At the HSE06 hybrid DFT level, CoCrRbTe3 in #11 shows a calculated bandgap energy of 0.00 eV.